MACE-MPA-0 (machine-learned potential) run on Al2GaInO6 (Cm), under uniaxial strain of -2% in the [100] direction finished: volume = 11.1 Å³ per atom